monoclinic zirconium(IV) oxide, cobalt replacing zirconium, charge -1, spin 2, about C1 symmetry, nucleus: O with 1 Co at 2.01 Å and 2 Zr at 2.03 to 2.04 Å, 2.01 Å from the atom with the most spin / hybrid DFT (HSE06) / net p spin on the atom (in its PAW sphere) 0.123 electrons
hydroxylated α-Al₂O₃(0001) (15.3 bridging OH/nm²), C atom (in a molecule with no bond to the surface; bonded to 2 H, C and Si) of intact adsorbed (3-aminopropyl)triethoxysilane, coverage 0.73 per nm² / HSE06 ΔSCF on r2SCAN+rVV10 geometries (remark: not checked against measurements) / core-level C 1s binding-energy shift (relative to C bonded to 2 H, C and Si in gaseous APTES) -0.47 eV
θ-tantalum(III) nitride (P6̄m2), arsenic–vacancy complex (As_N–V_N), in the lowest form on its migration path / DFT (r2SCAN) (remark: a doubtful electronic state; not checked against measurements) / local moment on the solute 0.0 μB / change in the total moment from the defect 0.7 μB
layered hexagonal phase of AlN containing magnesium at 16.7% and hafnium at 16.7% of the cation sites, constrained to stay flat, clamped to the wurtzite phase's (0001) plane at -1% biaxial strain, one quasi-random Al32Mg8Hf8N48 cell / DFT (r2SCAN) (remark: not checked against measurements) / lattice constant a 3.207 Å / lattice constant c 4.587 Å
amorphous InGaZnO_x (In/Ga/Zn molar ratio 1/3/6), O atom (bonded to 2 Ga and 2 Zn at 1.88 to 2.28 Å), defect-free, quenched sample 6 / r2SCAN with semicore states (remark: such values missed their lab check; a learned potential made the glass) / quadrupole coupling C_Q of ¹⁷O -2.70 MHz
clean Mo(110) surface after addition of 3.6 F/nm², recoil ejection of F from the surface, kick along the outward normal to the F atom, which has 3 F-Mo bonds to the surface and is outermost, 0.84 nm² cell at 0 K, one trajectory after a recoil of 5.69 eV / r2SCAN molecular dynamics (remark: the fragment may still share charge with the slab where its flight was stopped) / kinetic energy of the F along the normal (at 7.26 fs) 4.87 eV / kinetic energy of the F along the normal (at 15.44 fs) 3.54 eV / kinetic energy of the F along the normal (at 23.42 fs) 2.59 eV / kinetic energy of the F along the normal (at 34.85 fs) 1.74 eV / kinetic energy of the F along the normal (at 48.52 fs) 1.31 eV / kinetic energy of the F along the normal (at 61.16 fs) 1.13 eV
HfO₂(1̄11) (monoclinic, hydroxylated, 2.3 terminal OH nm⁻² + 2.3 bridging OH nm⁻²), O atom (in Br2HHfO; bonded to H and Hf, and to Hf of the surface) of the adsorbed product of the step O-HfBr3* + H2O → O-HfBr2(OH)* + HBr (earlier: HfBr4 binds at O-H and loses Br as HBr), coverage 0.76 per nm² / PBEsol ΔSCF on r2SCAN+rVV10 geometries (remark: not checked against measurements; the product may have lower forms) / core-level O 1s binding-energy shift (relative to O bonded to 2 H in gaseous H2O) -3.13 eV
tetragonal rutile tin(IV) oxide, sulfur replacing oxygen, net spin 1 μB at charge +5 and 0 μB at charge +4 / DD-r2SCAN (remark: one charge is never the lowest (negative U); the same atoms are lower as another defect; it has rearranged away from the named sites; an unsure charge correction; such values missed their lab check) / vertical emission energy if radiative (electron capture at charge +5) 1.08 eV / vertical photoionization energy (hole release from charge +5) 2.91 eV
luzonite Ga3AlAs4 (P-43m), Ni on Al's site, an ordered alloy / hybrid DFT (HSE06) (remark: this method missed its lab check) / highest stable charge 0.00 e
an O vacancy near the interface of SiO2 on GaN(1-100), 4.5 Å into the amorphous SiO2 from interface 1, at a site bonded to 2 Si / hybrid DFT (HSE06) (remark: one site in one model) / net spin moment (charge state 0) 0.00 μB / shortest distance across the vacancy, Si-Si (charge state 0) 2.38 Å
diamond cubic Si (Fd-3m), Al on Si's site next to Pt on Si's site, net spin 1 μB at charge 0 and 0 μB at charge -1 / hybrid DFT (HSE06) (remark: the spin is unsure; such values missed their lab check) / emission width at 0 K (electron capture at charge 0) 0.12 eV / emission width at 0 K (hole capture at charge -1) 0.10 eV
substitutional chlorine impurity (Cl_O) in an amorphous oxide of In and Zn in the atomic ratio 1:5, mean over sites, Fermi level at the conduction band minimum, against ½Cl2 and ½O2 / HISS (remark: a learned potential made the glass; not checked against measurements; the sites that gave a value needn't be typical; some sites trap no further electrons; some of its traps are shallow in r2SCAN, and may ionise in a larger cell) / formation energy (charge -1) 3.18 eV
Ru(101̄0) slab with a single H-for-Ru substitution at 4.6 Å depth, H sits at the side of the vacancy, whose formation is included / r2SCAN+rVV10 on rescaled rev-vdW-DF2 geometries (remark: the same calculation in rev-vdW-DF2 missed its lab check on pure metals) / substitution energy (H taken from gaseous ½ H2, Ru returned to solid Ru) 2.56 eV
dried a-SiO₂ slab with a free OH coverage of 1.4 nm⁻² and strained Si exposed at the surface, surface Si atom (bonded to 4 O, and to N of the adsorbate; 1.4 Å below the adsorbate-free surface's top heavy atom) beside intact adsorbed Zr(NEtMe)4, coverage 0.69 per nm² / HSE06 ΔSCF on r2SCAN+rVV10 geometries (remark: its lab check passed, but had no case like this; one small patch, and a learned potential made the glass; the surface is metastable, as it has a lower form; at best metastable, as a reacted form is lower) / core-level Si 2p3/2 binding energy (from the vacuum level of the adsorbate-free surface, calibrated to one measured line) 108.82 eV / core-level Si 2p3/2 binding-energy shift (relative to the substrate's own line) -0.03 eV
hafnium zirconate (Pc), sulfur replacing oxygen, polar orthorhombic phase, Hf and Zr in alternate (001) planes, charge -1, spin 1/2, on the O site with 1 Hf and 2 Zr at a mean 2.11 Å, about C1 symmetry, nucleus: Hf with 7 O at 2.03 to 2.27 Å, 3.42 Å from the atom with the most spin / hybrid DFT (HSE06) / net spin on the atom (in its Voronoi cell) 0.009 electrons / net d spin on the atom (in its PAW sphere) 0.009 electrons
aluminium nitride, boron–germanium complex (B_Al–Ge_Al), charge 0, spin 1/2, about C1 symmetry, nucleus: Al with 4 N at 1.85 to 1.90 Å, 3.24 Å from the atom with the most spin / hybrid DFT (HSE06) (remark: this charge is never the stable one; the isotropic part lacks core polarization) / principal ²⁷Al hyperfine value (smallest in size) 35.2 MHz / principal ²⁷Al hyperfine value (middle in size) 35.3 MHz / principal ²⁷Al hyperfine value (largest in size) 43.6 MHz
amorphous InGaZnO4 of low density (5.24 g/cm³), O atom (bonded to 1 In, 1 Ga and 1 Zn; 2.90 Å from the defect) at interstitial H (charge +1; as a hydroxyl; nearest metals Ga at 2.4 Å, Ga at 2.6 Å, In at 2.8 Å, In at 3.1 Å and Zn at 3.3 Å) / DFT (r2SCAN) (remark: not checked against measurements; a learned potential made the glass; includes a lasting rearrangement of the glass; without the cell's charged background, about 0.2 eV higher per unit of positive charge; with the core hole its sign may differ) / initial-state O 1s binding-energy shift (relative to its element's mean in the defect-free film) -0.45 eV / initial-state O 1s binding-energy shift (relative to the same atom without the defect) 0.12 eV
hafnium(IV) silicate (I4₁/amd), germanium replacing hafnium, charge +1, spin 1/2, about C1 symmetry, nucleus: O with 1 Si at 1.57 Å and 1 Hf at 2.08 Å, 2.56 Å from the atom with the most spin / DD-PBE0 on HSE06 geometries (remark: the sign means little, as η is near 1) / quadrupole coupling eQVzz/h of ¹⁷O -3.23 MHz
amorphous In-Ga mixed oxide with a molar In-to-Ga ratio of 1:5, O atom (bonded to 2 In and 2 Ga at 1.84 to 2.52 Å), defect-free, quenched sample 3 / LAK on r2SCAN geometries (remark: such values missed their lab check; a learned potential made the glass) / quadrupole coupling C_Q of ¹⁷O 3.28 MHz
amorphous In-Ga mixed oxide with a molar In-to-Ga ratio of 1:1, H atom (neighbours Ga at 1.54 Å (which has 3 O); nearest O at 2.45 and 2.68 Å) at interstitial H (charge -1; as H on metal; nearest metals Ga at 1.5 Å, Ga at 2.6 Å, Ga at 2.9 Å, In at 2.9 Å and Ga at 3.0 Å) / LAK on r2SCAN geometries (remark: such values missed their lab check, which had only other elements; a learned potential made the glass; usually not the lowest form at this charge; includes a lasting rearrangement of the glass) / quadrupole coupling C_Q of ²H 0.084 MHz / field-gradient asymmetry η 0.05
the reaction Zr(CH3)2Cp2(g) + 2 SiH3CH3(g) → ZrSi2(s) + CpH(g) + 9/2 C2H4(g) + 2 H2(g) / optB88-vdW//rev-vdW-DF2 (remark: this method missed its lab check, putting depositions too far uphill) / electronic reaction energy 3.07 eV / reaction free energy with each gas at 1 bar (200 °C) 0.10 eV / reaction free energy with each gas at 1 bar (300 °C) -0.50 eV / reaction free energy with each gas at 1 bar (400 °C) -1.09 eV
wurtzite-structure Zn₀.₆₇Mg₀.₃₃O with 4.17% cation-site occupancy by germanium and 4.17% charge-compensating metal-site vacancies, stress-free, one quasi-random Zn28Mg16Ge2O48 cell, single domain / DFT (LDA) (remark: not checked against measurements) / piezoelectric constant e33 1.61 C/m² / piezoelectric constant e31 -0.56 C/m² / piezoelectric constant e15 -0.45 C/m² / piezoelectric constant e31,f of a clamped film -1.52 C/m²
a Si dangling bond (backed by two Si and one O) near the interface of Al-doped HfO2/SiO2 on Si(001), 0.4 Å into the Si from interface 4, the lower (001) face of Si against SiO2, total charge 0, reaction: Si• + H2 → Si-H + H / DFT (r2SCAN) (remark: one path at one site in one model; the released atom ends up bonded, not free; an end point may not be fully relaxed; the same calculation in HSE06 missed its lab check) / energy of the final state relative to the neutral dangling bond alone and H2 in the gas 0.05 eV
atomic H adsorbed on Ni/Si-terminated NiSi(111) precovered with 1.9 (EtCp) per nm², 1.54 nm² cell / RPBE//rev-vdW-DF2 (remark: the same calculation in rev-vdW-DF2 missed its lab check on clean surfaces) / formation energy (against H2(g)) -0.56 eV